Calculated properties

| Formula | System | Theory | Remark | Result |
|---|---|---|---|---|
| hydroxylated α-cristobalite SiO2(101) with 4.9 single silanols per nm² | reaction O-Mn(C5H5)* + HCOOH → O-Mn(O2CH)* + CpH (co-reactant's ligand exchange; following O-H* + MnCp2 → O-Mn(C5H5)* + CpH; the grafted Mn is bonded to one O and one OH of the surface), 1.63 nm² simulation cell | r2SCAN+rVV10 | not checked against measurements; the reference surface isn't in its lowest form; the reference surface relaxed to a lower form; the surface rearranged as it relaxed | adsorption energy before reaction (negative if bound) -1.05 eV; net reaction energy including product desorption, from separated reactants to separated products -0.48 eV; reaction energy at the most stable site found, from separated reactants to separated products -0.60 eV; E(adsorbed products) − E(separated reactants), before desorption -1.21 eV; desorption energy of the gas-phase product 0.73 eV |
| clean Si(001)-2×1, strained by +1.5% in its plane | reaction SiH2Cl2(g) → SiHCl2* + H* (dissociative adsorption) at the two atoms of one dimer (bare Si and bare Si), 2.44 nm² cell | r2SCAN+rVV10 | not checked against measurements | adsorption energy before reaction (negative if bound) -0.51 eV |
| Ge(111) with a monolayer of H (one on each outermost Ge atom) | etch step (*Ge)2Ge(OH)2 + HF(g) → (*Ge)GeF(OH)2 + *GeH (HF breaking the Ge-Ge back bond; once the site has reacted with 1 H2O), lateral cell size: 1.25 nm² | HSE06-D3(BJ)//r2SCAN+rVV10 | not checked against measurements | reactant adsorption energy (negative if bound) -0.58 eV; energy of reaction (infinitely separated reactants to product) 0.04 eV; reaction energy at the most favourable site found (product relative to separated reactants) -0.02 eV |
| F/NH-terminated β-Si3N4(0001) (6.0 F/nm², 6.0 NH/nm²) | etch step (*N)2(*NH)SiF + COF2(g) → (*N)2SiF2 + *NH(COF) (COF2 breaking the Si-N back bond (to *NH)), lateral cell size: 1.50 nm² | rev-vdW-DF2//r2SCAN+rVV10 | not checked against measurements | reactant adsorption energy (negative if bound) -0.29 eV; energy of reaction (infinitely separated reactants to product) 1.66 eV; reaction energy at the most favourable site found (product relative to separated reactants) 0.79 eV |